Ni on Pt's site beside a vacancy of Se in free-standing monolayer 1T-PtSe2 was studied in r2SCAN+rVV10, where its equilibrium charge state at midgap equals 0.00 e.